DFT results

| formula | theory | remark | result |
|---|---|---|---|
| tin(100)/Al-terminated Nb2AlC(0001) interface | r²SCAN+rVV10 | - | work of separation 1.79 J/m²; spacing 2.51 Å |
| cubic calcium fluoride (110)/cubic zinc selenide (110) stack | r²SCAN+rVV10 | - | work of separation 0.72 J/m²; shortest distance across 2.05 Å; interface dipole -1.99 eV |
| rhombohedral rubidium iodate (11-20)/tetragonal cadmium tin arsenide (101) stack | r²SCAN+rVV10 | - | work of separation 0.35 J/m²; shortest distance across 2.33 Å; interface dipole -0.52 eV |
| PdTe2 in bilayer form | r²SCAN+rVV10 | this method failed a lab check: work of separation | work of separation 0.571 J/m² |
| hexagonal LaGa2(0001)/ferroelectric orthorhombic zirconia(100) stack | r²SCAN+rVV10 | this method failed a lab check: work of separation | work of separation 1.84 J/m² |
| rhombohedral PdCoO2(01-15)/tetragonal zirconium silicon selenide (001) stack | r²SCAN+rVV10 | - | work of separation 1.47 J/m²; shortest distance across 2.33 Å; contact potential -0.61 eV |
| Fm-3m VN(100) on Pm-3m ZrRu(100) | r²SCAN+rVV10 | - | work of separation 3.42 J/m²; shortest distance across 2.21 Å; contact potential -0.50 eV |
| Pm-3m MgAu(100) on Pm-3m Ni3Si(100) | r²SCAN+rVV10 | - | work of separation 3.34 J/m²; shortest distance across 2.46 Å; contact potential -0.25 eV |
| face-centered cubic silver(111)/hexagonal lanthanum(0001) stack | r²SCAN+rVV10 | - | work of separation 2.25 J/m²; shortest distance across 2.99 Å; contact potential 1.11 eV |
| tetragonal HgCdTe2(100) [zincblende (110)]/hexagonal beryllium oxide (11-20) stack | r²SCAN+rVV10 | - | work of separation 0.24 J/m²; shortest distance across 3.25 Å; interface dipole -0.09 eV |
| Ta(110) on Mo2N(001) (anti-anatase structure) | r²SCAN+rVV10 | this method failed its lab check | work of separation 4.71 J/m²; work of adhesion (at most twice the metal's surface energy) 4.71 J/m²; contact angle 50 degrees |
| Fm-3m PbSe(110) on Ia-3d Gd3Ga5O12(110) | r²SCAN+rVV10 | - | work of separation 1.32 J/m²; shortest distance across 2.20 Å; interface dipole 0.83 eV |
| orthorhombic SrCaSn(001)/rhombohedral potassium lanthanum sulfide (10-11) stack | r²SCAN+rVV10 | - | work of separation 0.72 J/m²; shortest distance across 2.77 Å; interface dipole 0.58 eV |
| nickel(001)/lead(II) oxide (001) interface | r²SCAN+rVV10 | this method failed a lab check: a work of adhesion's change between two substrates | work of separation 1.09 J/m²; work of adhesion (at most twice the metal's surface energy) 1.09 J/m²; contact angle 129 degrees |
| cubic ZrRu(110)/tetragonal BST50(100) [perovskite (110)] stack | r²SCAN+rVV10 | this method failed a lab check: work of separation | work of separation 2.27 J/m² |
| tetragonal dititanium nitride (210)/tetragonal copper dialuminide (101) stack | r²SCAN+rVV10 | - | work of separation 3.24 J/m²; shortest distance across 2.03 Å; contact potential -0.75 eV |
| tetragonal Nb4O5(100)/orthorhombic chromium monoboride (111) stack | r²SCAN+rVV10 | - | work of separation 3.64 J/m²; shortest distance across 1.97 Å; contact potential -0.89 eV |
| hexagonal lanthanum bromide (10-11)/monoclinic V2Se9(110) stack | r²SCAN+rVV10 | - | work of separation 0.27 J/m²; shortest distance across 2.93 Å; interface dipole 0.37 eV |
| F-43m InP(110) on I-42d CuAlTe2(110), fit 3 | r²SCAN+rVV10 | - | work of separation 0.63 J/m²; shortest distance across 2.26 Å; interface dipole 0.01 eV |
| hexagonal Ti2InN(10-10)/orthorhombic Ag2GeS3(100) stack | r²SCAN+rVV10 | this method failed a lab check: work of separation | work of separation 1.14 J/m² |
| P42/mnm SnO2(110) on F-43m BAs(110) | r²SCAN+rVV10 | - | work of separation 1.27 J/m²; shortest distance across 1.39 Å; interface dipole 0.94 eV |
| rhombohedral KErTe2(10-11)/trigonal BaMg2P2(10-11) stack | r²SCAN+rVV10 | - | work of separation 0.43 J/m²; shortest distance across 2.88 Å; interface dipole -0.64 eV |
| hexagonal tungsten carbide (10-10)/cubic LaNi2(110) stack | r²SCAN+rVV10 | - | work of separation 4.03 J/m²; shortest distance across 1.83 Å; contact potential 2.65 eV |
| tetragonal dysprosium oxytelluride (101)/rhombohedral silver indium oxide (11-20) stack | r²SCAN+rVV10 | - | work of separation 1.30 J/m²; shortest distance across 2.19 Å; interface dipole -1.67 eV |
| Pt(111) on ZrO2(100) (polar orthorhombic hafnia structure) | r²SCAN+rVV10 | this method failed a lab check: a work of adhesion's change between two substrates | work of separation 1.41 J/m²; work of adhesion (at most twice the metal's surface energy) 1.41 J/m²; contact angle 109 degrees |
| orthorhombic lead zirconate (011)/hexagonal molybdenum ditelluride (0001) stack | r²SCAN+rVV10 | - | work of separation 0.31 J/m²; shortest distance across 2.91 Å; interface dipole 0.05 eV |
| I-42d AgInSe2(101) on Fd-3m Si(110) | r²SCAN+rVV10 | - | work of separation 1.69 J/m²; shortest distance across 2.29 Å; interface dipole 0.15 eV |
| cubic hafnium oxide (111)/tetragonal praseodymium oxytelluride (101) stack | r²SCAN+rVV10 | - | work of separation 0.46 J/m²; shortest distance across 2.67 Å; interface dipole 0.18 eV |
| hexagonal sodium peroxide (10-10)/cubic strontium oxide (100) stack | r²SCAN+rVV10 | - | work of separation 0.99 J/m²; shortest distance across 2.27 Å; interface dipole -0.63 eV |
| hexagonal cadmium selenide (10-10)/trigonal hafnium disulfide (0001) stack | r²SCAN+rVV10 | - | work of separation 0.21 J/m²; shortest distance across 3.15 Å; interface dipole 0.07 eV |
| cubic cadmium sulfide (111)A/rhombohedral ferric oxide (0001) stack | r²SCAN+rVV10 | - | work of separation 1.17 J/m²; shortest distance across 2.29 Å; interface dipole 0.31 eV |
| trigonal SrGeTeO6(11-22)/rhombohedral GST124(0001) stack | r²SCAN+rVV10 | - | work of separation 0.33 J/m²; shortest distance across 1.99 Å; interface dipole 0.78 eV |